When P on Si's site with added H near the interface of SiO2 on Si(001) (model 3) (0.3 Å into the Si from interface 1) is calculated with HSE06 (remark: one site in one model; the passivant doesn't stay bonded at the defect; not checked against measurements), the energy released on binding a free H atom, with the defect in charge state 0 both before and after is 3.91 eV, the binding energy relative to an isolated H atom with the Fermi level at the Si valence band maximum (positive = bound) is 2.83 eV, the E_bind (isolated H atom reference, E_F = E_V + E_g/2 of Si, > 0 if bound) is 3.39 eV and the H detachment energy to a free atom (electron chemical potential at the Si conduction band bottom, positive if bound) is 3.91 eV.
We ran HISS on C substituting for O, with H added, near the a-SiO2/a-InGaZnO4 interface (1.7 Å into the amorphous InGaZnO4 from interface 1) (remark: one site in one model; includes a wider rearrangement of the stack; an unsure charge correction; not checked against measurements) and found that its energy released on binding a free H atom, with the defect in charge state +5 both before and after is 4.49 eV.
When an O vacancy with added H near the interface of monoclinic HfO2(001) on amorphous SiO2 (0.8 Å into the monoclinic HfO2 from interface 2) is calculated with HISS (remark: one site in one model; the defect moves or rebonds away from this site; not checked against measurements), the energy released on binding a free H atom, with the defect in charge state +1 both before and after is 3.86 eV.
We ran HISS on Si on Ga's site with added H near the interface of Si3N4 on the polar faces of GaN (3.3 Å into the GaN from interface 1, the Ga face, (0001), of GaN against Si3N4) (remark: one site in one model; not checked against measurements) and found that its energy released on binding a free H atom, with the defect in charge state 0 both before and after is 1.38 eV and its binding energy with respect to free atomic hydrogen for a Fermi level at the GaN conduction-band edge (positive means favourable) is 1.37 eV.
We ran HISS on a Si dangling bond (backed by two C and one O) with added H near the interface of SiO2 on 3C-SiC(001) (0.7 Å into the 3C-SiC from interface 1) (remark: one site in one model; a lower structure may be missing; the same calculation in HSE06 missed its lab check) and found that its energy released on binding a free H atom, with the defect in charge state 0 both before and after is 3.87 eV, its binding energy (positive if bound) relative to a free H atom (Fermi level at the VBM of 3C-SiC) is 2.17 eV, its binding energy (positive if bound) relative to a free H atom (Fermi level at mid-gap of 3C-SiC) is 3.54 eV and its binding energy (positive if bound) relative to a free H atom (Fermi level at the CBM of 3C-SiC) is 3.87 eV.
When an O vacancy with added H near the Al2O3/As-terminated In0.5Ga0.5As(001) interface (2.8 Å into the amorphous Al2O3 from interface 1, the upper As-terminated (001) face of In0.5Ga0.5As against Al2O3) is calculated with r²SCAN (remark: one site in one model; not checked against measurements), the energy released on binding a free H atom, with the defect in charge state 0 both before and after is 1.80 eV, the binding energy with respect to free atomic hydrogen (positive if favorable) for a Fermi level at the In0.5Ga0.5As valence band edge is 2.77 eV, the binding energy relative to an isolated H atom with the Fermi level at midgap of In0.5Ga0.5As (positive = bound) is 2.68 eV and the binding energy with respect to free atomic hydrogen for a Fermi level at the In0.5Ga0.5As conduction-band edge (positive means favourable) is 2.58 eV.
When a Si dangling bond with three N back-bonds plus an added H atom near the interface between Si3N4 and the polar faces of Al0.25Ga0.75N (1.0 Å into the amorphous Si3N4 from interface 2, the N face, (000-1), of Al0.25Ga0.75N against Si3N4) is calculated with r²SCAN (remark: one site in one model; a lower structure may be missing; a form with H as a separate proton is probably lower; not checked against measurements), the energy released on binding a free H atom, with the defect in charge state 0 both before and after is 3.95 eV and the binding energy with respect to free atomic hydrogen (positive if favorable) for a Fermi level at the Al0.25Ga0.75N valence band edge is 1.41 eV.
We ran r²SCAN on (V_N + H) near the interface of polar-oriented GaN with overlying SiO2 (5.9 Å into the GaN from interface 2, the N face, (000-1), of GaN against SiO2) (remark: one site in one model; the passivant doesn't stay bonded at the defect; not checked against measurements) and found that its energy released on binding a free H atom, with the defect in charge state +2 both before and after is 3.37 eV, its binding energy with respect to free atomic hydrogen (positive if favorable) for a Fermi level at the GaN valence band edge is 3.26 eV and its binding energy relative to an isolated H atom with the Fermi level at midgap of GaN (positive = bound) is 2.08 eV.
When a C dangling bond (backed by three C) with added H near the interface of SiO2 on diamond(111) (0.9 Å into the diamond from interface 2) is calculated with HSE06 (remark: one site in one model; a lower structure may be missing; not checked against measurements), the energy released on binding a free H atom, with the defect in charge state 0 both before and after is 4.51 eV, the binding energy (positive if bound) relative to a free H atom (Fermi level at the VBM of diamond) is 4.51 eV, the binding energy (positive if bound) relative to a free H atom (Fermi level at mid-gap of diamond) is 4.51 eV and the binding energy (positive if bound) relative to a free H atom (Fermi level at the CBM of diamond) is 2.41 eV.
We ran HISS on C on N's site with added H near the interface of Al2O3 on GaN(0001) (4.1 Å into the GaN from interface 1, the Ga face, (0001), of GaN against Al2O3) (remark: one site in one model; not checked against measurements) and found that its energy released on binding a free H atom, with the defect in charge state +1 both before and after is 3.35 eV, its energy released on binding a free H atom, with the defect in charge state 0 both before and after is 3.44 eV, its binding energy with respect to free atomic hydrogen (positive if favorable) for a Fermi level at the GaN valence band edge is 3.35 eV, its binding energy relative to an isolated H atom with the Fermi level at midgap of GaN (positive = bound) is 2.49 eV and its binding energy with respect to free atomic hydrogen for a Fermi level at the GaN conduction-band edge (positive means favourable) is 0.46 eV.
When N on O's site with added H near the interface of amorphous Al2O3 on amorphous InGaZnO4 (2.7 Å into the amorphous InGaZnO4 from interface 2) is calculated with HSE06 (remark: one site in one model; a nearby site is lower; a lower state of another sort isn't counted; includes a wider rearrangement of the stack; an unsure charge correction; the passivant doesn't stay bonded at the defect; its depth differs with its charge; not checked against measurements), the energy released on binding a free H atom, with the defect in charge state +3 both before and after is 4.30 eV.
When O vacancy with added H near the amorphous HfO2/amorphous Al2O3 interface (0.1 Å into the amorphous Al2O3 from interface 1) is calculated with HISS (remark: one site in one model; a nearby site is lower; a lower state of another sort isn't counted; not checked against measurements), the energy released on binding a free H atom, with the defect in charge state +1 both before and after is 3.78 eV.
We ran HSE06 on As on Si's site with added H near the interface of SiO2 on Si0.75Ge0.25(001) strained to Si (3.5 Å into the Si0.75Ge0.25 from interface 1) (remark: one site in one model; not checked against measurements) and found that its energy released on binding a free H atom, with the defect in charge state +1 both before and after is 0.72 eV.
We ran HSE06 on W on Ga's site with added H near the interface of amorphous Al2O3 on β-Ga2O3(-201) (0.3 Å into the β-Ga2O3 from interface 1) (remark: one site in one model; not checked against measurements) and found that its energy released on binding a free H atom, with the defect in charge state +1 both before and after is 2.08 eV, its energy released on binding a free H atom, with the defect in charge state 0 both before and after is 2.94 eV and its binding energy (positive if bound) relative to a free H atom (Fermi level at the CBM of β-Ga2O3) is 2.43 eV.
When a complex of hydrogen with silicon-site platinum close to where Si4O5N2 meets (001)-oriented Si (3.4 Å into the Si from interface 1) is calculated with HSE06 (remark: one site in one model; not checked against measurements), the energy released on binding a free H atom, with the defect in charge state +1 both before and after is 2.48 eV, the energy released on binding a free H atom, with the defect in charge state 0 both before and after is 2.27 eV, the energy released on binding a free H atom, with the defect in charge state -1 both before and after is 2.53 eV, the energy released on binding a free H atom, with the defect in charge state -2 both before and after is 2.46 eV, the binding energy relative to an isolated H atom with the Fermi level at the Si valence band maximum (positive = bound) is 2.48 eV and the E_bind (isolated H atom reference, E_F = E_V + E_g/2 of Si, > 0 if bound) is 2.27 eV.
When an O dangling bond (backed by one Al) with added H near the interface of amorphous Al2O3 on monolayer WSe2 (1.0 Å into the amorphous Al2O3 from interface 2) is calculated with HSE06+D3(BJ) (remark: one site in one model; a nearby site is lower; a lower state of another sort isn't counted; includes a wider rearrangement of the stack; the defect moves or rebonds away from this site; a lower structure may be missing; not checked against measurements), the ΔE_b (positive if bound) vs. a free H atom, E_F = E_v of monolayer WSe2 is 4.86 eV, the binding energy relative to a free H atom, positive if bound, Fermi level at the gap center of 1L WSe2 is 3.98 eV and the energy released on binding a free H atom, Fermi level at the conduction band minimum of monolayer WSe2 is 3.11 eV.